[r²SCAN] grain boundary diffusion of Ti along the Σ3(111)[1-10] symmetric tilt boundary of fcc Al (remark: this method missed its lab check): energy of the substitutional Ti above the most stable state of Ti there = 0.00 eV, energy of the pair of substitutional Ti and a vacancy on Al sites above the most stable state of Ti there = 0.55 eV
[r²SCAN on r²SCAN+rVV10 geometries] bare Rh(111), adsorbed product of the step NMe2* → MeN=CH2* + H* (earlier: NMe2 is adsorbed alone), coverage 1.01 per nm² (remark: the product may have lower forms): work function with the adsorbate = 4.48 eV
[PBEsol ΔSCF on r²SCAN+rVV10 geometries] hydroxylated m-HfO2(001) at a bridging OH coverage of 7.6 nm⁻², O atom (in Cl2HHfO; bonded to H and Hf, and to Hf of the surface) of the adsorbed product of the step O-HfCl3* + H2O → O-HfCl2(OH)* + HCl (earlier: HfCl4 binds at O-H and loses Cl as HCl), adsorbate coverage of 0.95 per nm² (remark: not checked against measurements; the product may have lower forms): core-level O 1s binding-energy shift (relative to O bonded to 2 H in gaseous H2O) = -2.70 eV
[r²SCAN+rVV10//rev-vdW-DF2] reaction Ni(tmeda)Cl2(g) + 6 [AlH(CH3)2]2(g) → NiAl3(s) + 7 Al(CH3)3(g) + 2 Al(CH3)2Cl(g) + CH3N(CH3)CH2CH2NCH2(g) + 13/2 H2(g), tmeda: tetramethylethylenediamine (remark: this method missed its lab check, putting depositions too far uphill): electronic reaction energy = 2.97 eV, reaction free energy with each gas at 1 bar (200 °C) = -4.68 eV, reaction free energy with each gas at 1 bar (300 °C) = -6.11 eV, reaction free energy with each gas at 1 bar (400 °C) = -7.54 eV
[r²SCAN] W occupying Ru sites at the coincidence-lattice interface of RuAl(110) against Ti-terminated TiN(111), area per solute 1.64 nm², supercell with 13:21 surface cells, rotation angle 11.3°, in-plane strains in TiN of 1.7% and -1.2% (remark: not checked against measurements; an idealized interface, with no sites tried inside the TiN): segregation energy from a substitutional site in bulk RuAl (negative if bound) (most stable site) = 0.04 eV
[TASK on r²SCAN geometries] bulk ZnTe (F-43m) in which In substitutes for 6.25% of the Zn (N_In = 1.1×10²¹ cm⁻³), periodic doping, neutral charge state, lattice vectors held at pristine r2SCAN+rVV10 values, SOC off (remark: not checked against measurements; one dopant per cell can't show mixed charge states): number of free carriers per dopant in the host's bands = 0.00
[HISS] 4H-silicon carbide (space group P63mc, hexagonal), carbon vacancy defect complexed with a vanadium atom occupying a silicon lattice site, C on h and Si on k, m = 0 μB at charge -1, m = 1 μB at charge -2, q = -1 in a metastable configuration (remark: may be a broken-symmetry spin state): mass-weighted displacement ΔQ between the charge states (-1/-2) = 1.36 amu^½ Å, largest displacement of an atom between the charge states (-1/-2) = 0.14 Å
[HSE06 on r²SCAN geometries] amorphous oxide of In and Zn in the atomic ratio 5:1, O atom (bonded to 4 In; 3.37 Å from the defect) at interstitial H (charge -1; as a hydroxyl; nearest metals Zn at 2.2 Å, In at 2.3 Å, In at 2.6 Å, In at 2.8 Å and In at 3.4 Å) (remark: such values missed their lab check; a learned potential made the glass; it may ionize in a larger cell; metals trap two of the electrons, and in HSE06 such forms are almost never as stable as charge +1): quadrupole coupling C_Q of ¹⁷O = -3.16 MHz
[rev-vdW-DF2] Cu(Me-amd) adsorbed on Al-terminated θ-CuAl2(001) precovered with 6.8 CH3 per nm², 1.46 nm² cell, Me-amd: N,N'-dimethylacetamidinate (remark: the surface itself rearranges; the layer rearranges into a higher form than its reference, and a lower one may exist): net Bader charge on the adsorbate = -1.16 e, work function change on adsorption = -0.80 eV, highest harmonic wavenumber of the adsorbate = 3084 cm-1
[rev-vdW-DF2] unpassivated (010) face of β-Ga2O3, ordered monolayer of the carboxylic acid C7H6O2 (R-COOH → RCOO* + H*, R = phenyl, H* on a surface anion) (remark: not checked against measurements; the uncoated surface has a lower, rebuilt form; a small difference, which magnifies errors): reaction energy per added molecule (on going from 1.46 to 2.91 per nm², negative if favourable) = -2.4 eV, reaction energy per added molecule (on going from 2.91 to 4.37 per nm², negative if favourable) = -2.4 eV
[r²SCAN with a full core hole] In-Ga-Zn oxide (amorphous, 2:3:1 metal atomic ratio), O atom (neighbours In at 2.08 Å (which has 5 O), Ga at 2.11 Å (5 O), In at 2.14 Å (5 O), Zn at 2.14 Å (4 O); 2.79 Å from the defect) at an O vacancy (charge +2; the missing O was bonded to 1 In, 1 Ga and 1 Zn; nearest metals Zn at 2.3 Å, In at 2.4 Å, Ga at 2.6 Å, In at 3.0 Å and In at 3.2 Å) (remark: such values missed their lab check; a learned potential made the glass; includes a lasting rearrangement of the glass): shift of the onset of the O K-edge absorption (relative to the same atom without the defect) = -0.34 eV, shift of the centroid of the O K-edge absorption (relative to the same atom without the defect) = -0.67 eV
[GGA-PBEsol] amorphous SiO2 with a surface OH density of 4.1 nm⁻², band of the antisymmetric C-H stretch of CH2 bonded to two C (mixed with the antisymmetric C-H stretch of CH2 bonded to C and Si; one mode per cell) at the reacting site before the step O-H* + O-Si(nPr)Cl2* → (O)2Si(nPr)Cl* + HCl (earlier: Si(nPr)Cl3 binds at O-H and loses Cl as HCl), cell covering 1.5 square nanometres (remark: not checked against measurements; one small patch, and a learned potential made the glass): infrared intensity (per cell, field normal to the surface) = 2.1 km/mol